DFT results

Crystal  Symmetry  Method  Remark  Enthalpy of formation [eV per atom]
Tl3HgIr4  P4/mmm, #123  MACE-MPA-0 (machine-learned potential)  -  0.6
Cd4MgSTe4  Cm  r2SCAN meta-GGA  -  -0.7
C2H9N4O4P  Cc, #9  SevenNet-0+D3(BJ) (machine-learned potential)  -  -0.8
ZnLiSr2Ba2  Amm2, #38  BEEF-vdW  doubtful: it includes the strain energy of another functional's geometry  -0.1